formula	symmetry	functional	remark	enthalpy of mixing ΔH_mix from the R3̄ end members BaCa₈As₆ and BaCa₈P₆ [meV/atom]
As2 Ba1 Ca8 P4	P1, no. 1	HSE06	doubtful: it includes the strain energy of another functional's geometry	1.645